| crystal | experimental value | functional | remark | result |
|---|---|---|---|---|
| Si1−xGex (x = 0.75)–Si1−xSnx (x = 0.125) heterointerface grown on Si(001) | - | HSE06+SOC | - | conduction band discontinuity ΔE_c (positive if higher in Si0.875Sn0.125) -0.301 eV; valence band discontinuity ΔE_v (positive if higher in Si0.25Ge0.75) 0.292 eV; theoretical E_g(Si0.25Ge0.75) 0.608 eV; theoretical E_g(Si0.875Sn0.125) 0.600 eV |
| Ge1−xSnx (x = 0.125)–Si0.1875Ge0.71875Sn0.09375 heterointerface grown on Ge0.9Sn0.1(001) | - | HSE06+SOC | - | conduction band discontinuity ΔE_c (positive if higher in Si0.1875Ge0.71875Sn0.09375) 0.246 eV; valence band discontinuity ΔE_v (positive if higher in Ge0.875Sn0.125) 0.148 eV; theoretical E_g(Ge0.875Sn0.125) 0.280 eV; theoretical E_g(Si0.1875Ge0.71875Sn0.09375) 0.675 eV |
| Si0.25Ge0.6875Sn0.0625–Si1−xGex (x = 0.09375) heterointerface grown on Si0.5Ge0.5(001) | - | HSE06+SOC | - | conduction band discontinuity ΔE_c (positive if higher in Si0.90625Ge0.09375) -0.459 eV; valence band discontinuity ΔE_v (positive if higher in Si0.25Ge0.6875Sn0.0625) 0.648 eV; theoretical E_g(Si0.25Ge0.6875Sn0.0625) 0.631 eV; theoretical E_g(Si0.90625Ge0.09375) 0.819 eV |
| In0.1875Ga0.8125As0.75Sb0.25–AlxGa1−xAs (x = 0.9375) heterointerface grown on GaAs(001) | - | HSE06+SOC | - | conduction band discontinuity ΔE_c (positive if higher in Al0.9375Ga0.0625As) 0.236 eV; valence band discontinuity ΔE_v (positive if higher in In0.1875Ga0.8125As0.75Sb0.25) 1.01 eV; theoretical E_g(In0.1875Ga0.8125As0.75Sb0.25) 0.726 eV; theoretical E_g(Al0.9375Ga0.0625As) 1.97 eV |
| In0.1875Ga0.8125As0.625Sb0.375–Al0.5Ga0.5As0.4375Sb0.5625 heterointerface grown on InP(001) | - | HSE06+SOC | - | conduction band discontinuity ΔE_c (positive if higher in Al0.5Ga0.5As0.4375Sb0.5625) 0.707 eV; valence band discontinuity ΔE_v (positive if higher in In0.1875Ga0.8125As0.625Sb0.375) 0.129 eV; theoretical E_g(In0.1875Ga0.8125As0.625Sb0.375) 0.552 eV; theoretical E_g(Al0.5Ga0.5As0.4375Sb0.5625) 1.39 eV |
| In0.8125Ga0.1875As/In0.5Ga0.5As0.875P0.125 on InP(001) | - | HSE06+SOC | - | conduction band discontinuity ΔE_c (positive if higher in In0.5Ga0.5As0.875P0.125) 0.209 eV; valence band discontinuity ΔE_v (positive if higher in In0.8125Ga0.1875As) 0.117 eV; theoretical E_g(In0.8125Ga0.1875As) 0.421 eV; theoretical E_g(In0.5Ga0.5As0.875P0.125) 0.747 eV |
| In0.5625Al0.125Ga0.3125As–AlAs1−xSbx (x = 0.5) heterointerface grown on InP(001) | - | HSE06+SOC | - | conduction band discontinuity ΔE_c (positive if higher in AlAs0.5Sb0.5) 0.811 eV; valence band discontinuity ΔE_v (positive if higher in In0.5625Al0.125Ga0.3125As) -0.0156 eV; theoretical E_g(In0.5625Al0.125Ga0.3125As) 0.771 eV; theoretical E_g(AlAs0.5Sb0.5) 1.57 eV |
| β-(AlxGa1−x)2O3 (x = 0.25)–β-(AlxGa1−x)2O3 (x = 0.75) heterointerface grown on β-AlGaO3(010) | - | a dielectric-dependent hybrid+SOC | - | conduction band discontinuity ΔE_c (positive if higher in β-Al1.5Ga0.5O3) 1.04 eV; theoretical E_g(β-Al0.5Ga1.5O3) 5.67 eV; theoretical E_g(β-Al1.5Ga0.5O3) 6.93 eV |
| InxGa1−xAs (x = 0.9375)–InxAl1−xSb (x = 0.25) heterointerface grown on In0.875Al0.125As(001) | - | HSE06+SOC | - | conduction band discontinuity ΔE_c (positive if higher in In0.25Al0.75Sb) 1.28 eV; valence band discontinuity ΔE_v (positive if higher in In0.9375Ga0.0625As) -0.460 eV; theoretical E_g(In0.9375Ga0.0625As) 0.322 eV; theoretical E_g(In0.25Al0.75Sb) 1.14 eV |
| GaAs1−xSbx (x = 0.25)–InxAl1−xAs (x = 0.4375) heterointerface grown on In0.375Al0.625As(001) | - | HSE06+SOC | - | conduction band discontinuity ΔE_c (positive if higher in In0.4375Al0.5625As) 0.276 eV; valence band discontinuity ΔE_v (positive if higher in GaAs0.75Sb0.25) 0.585 eV; theoretical E_g(GaAs0.75Sb0.25) 0.742 eV; theoretical E_g(In0.4375Al0.5625As) 1.60 eV |
| InxGa1−xAs (x = 0.75)–InxAl1−xAs (x = 0.3125) heterointerface grown on In0.25Al0.75As(110) | - | HSE06+SOC | - | conduction band discontinuity ΔE_c (positive if higher in In0.3125Al0.6875As) 0.854 eV; valence band discontinuity ΔE_v (positive if higher in In0.75Ga0.25As) 0.527 eV; theoretical E_g(In0.75Ga0.25As) 0.495 eV; theoretical E_g(In0.3125Al0.6875As) 1.88 eV |
| Ca0.5Pb0.5Zr0.5Ge0.5O3–LaAlxSc1−xO3 (x = 0.5) heterointerface grown on Ca0.5Pb0.5Zr0.5Ge0.5O3(001) | - | a dielectric-dependent hybrid+SOC | this method failed a lab check: barrier for electrons | conduction band discontinuity ΔE_c (positive if higher in LaAl0.5Sc0.5O3) 0.867 eV |
| Si/Ge0.875Sn0.125 on Si0.25Ge0.75(001) | - | HSE06+SOC | - | conduction band discontinuity ΔE_c (positive if higher in Ge0.875Sn0.125) 0.622 eV; valence band discontinuity ΔE_v (positive if higher in Si) -0.937 eV; theoretical E_g(Si) 0.627 eV; theoretical E_g(Ge0.875Sn0.125) 0.313 eV |
| ZnSe/Zn0.9375Mg0.0625S0.8125Se0.1875 on GaAs(110) | - | HSE06+SOC | - | conduction band discontinuity ΔE_c (positive if higher in Zn0.9375Mg0.0625S0.8125Se0.1875) -0.0908 eV; valence band discontinuity ΔE_v (positive if higher in ZnSe) 0.407 eV; theoretical E_g(ZnSe) 2.32 eV; theoretical E_g(Zn0.9375Mg0.0625S0.8125Se0.1875) 2.63 eV |
| GaAs1−xSbx (x = 0.125)–InxGa1−xP (x = 0.9375) heterointerface grown on GaAs(001) | - | HSE06+SOC | - | conduction band discontinuity ΔE_c (positive if higher in In0.9375Ga0.0625P) -0.114 eV; valence band discontinuity ΔE_v (positive if higher in GaAs0.875Sb0.125) 0.511 eV; theoretical E_g(GaAs0.875Sb0.125) 1.06 eV; theoretical E_g(In0.9375Ga0.0625P) 1.45 eV |
| GaAs/AlAs on In0.3125Ga0.6875As(001) | the interface of GaAs with AlAs: conduction band offset 0.29 eV (AlAs's edge is the higher, 300 K), valence band offset 0.44 eV (GaAs's edge is the higher, 300 K) | HSE06+SOC | - | conduction band discontinuity ΔE_c (positive if higher in AlAs) 0.247 eV; valence band discontinuity ΔE_v (positive if higher in GaAs) 0.597 eV; theoretical E_g(GaAs) 0.954 eV; theoretical E_g(AlAs) 1.80 eV |